DFT results

| crystal | space group | case | method | remark | surface energy [J/m2] |
|---|---|---|---|---|---|
| Ti₂BC(203̄) surface | C2/m | - | r2SCAN | - | 2.42 |
| FeRu₂B(112̄0) surface | P6₃/mmc | - | r2SCAN | - | 2.88 |
| Li2PtCu | Fm-3m | (331) surface | r2SCAN | - | 1.05 |
| Na₂CN₂(010) surface | C2/m | - | r2SCAN | - | 0.35 |
| CuCr₄VOS₇(112̄0) surface | R3m | - | r2SCAN | - | 0.90 |
| Sc₂BiTe(230) surface | Pbcm | - | r2SCAN | - | 0.82 |
| ZrFeCo₄Al₂(101) surface | I4₁/amd | - | r2SCAN | - | 2.45 |
| Cs3Cd2VS6 | C2/c | (010) surface | r2SCAN+rVV10 | - | 0.18 |
| MnRu₂Ga₂Ge(102) surface | P4mm | - | r2SCAN | - | 1.45 |
| Ta₃O(101̄1) surface | R3̄c | - | r2SCAN | - | 2.31 |
| LiZn₂InTe₄(103) surface | I4̄ | - | r2SCAN | - | 0.39 |
| AuAs3 | I-42d | (213) surface | r2SCAN+rVV10 | - | 0.41 |
| Ag₃Mn(NO₃)F₆(011) surface | P1 | - | r2SCAN | - | 0.25 |
| LaTaN₂S(110) surface | P4mm | - | r2SCAN+D4 | - | 1.23 |
| Mn2Co3Al | Cmmm | (001) surface | r2SCAN | - | 2.33 |
| Mg₈CuAs₆(0001) surface | P31m | - | r2SCAN | perhaps lowered by a distortion | 0.68 |
| wurtzite HgSe | P63mc | (21-30) surface | r2SCAN+rVV10 | - | 0.27 |
| KTiTe₂(123̄) surface | P2/c | - | r2SCAN | - | 0.30 |
| RbPO₃(102̄) surface | P1 | - | r2SCAN | - | 0.28 |
| Cs₄CuAlTe₄(110) surface | I222 | - | r2SCAN | - | 0.14 |
| Ta₃B(112̄0) surface | R3̄c | - | r2SCAN | - | 2.59 |
| La₂BeGeSiB(101̄3) surface | P6₃mc | - | PBEsol | - | 1.38 |
| CaMg₂Se₃(001) surface | I4/mmm | - | r2SCAN+rVV10 | - | 0.53 |
| L10 NiPt | P4/mmm | (210) surface | r2SCAN | - | 1.95 |
| TaNbO₄(100) surface | I4₁md | - | r2SCAN | - | 1.14 |
| Be3SiS5 | P63mc | (0001) surface | r2SCAN | may be polar | 0.30 |
| Mo₄Fe₄GeSi₃(010) surface | Pmn2₁ | - | r2SCAN | - | 2.28 |
| Cu₂CdSiTe₂Se₂(001) surface | Fmm2 | - | r2SCAN | may be polar | 0.81 |
| Mn₃Pd(112) surface | P4̄m2 | - | r2SCAN | - | 1.78 |
| Ca2CuNiN2 | P42/mnm | (112) surface | PBEsol | - | 1.29 |
| LiLa₂YHfTiO₉(114̄) surface | P1̄ | - | r2SCAN | - | 1.17 |
| Fe₁₁Co₂Pd₃(211) surface | Pm3̄m | - | r2SCAN | - | 2.31 |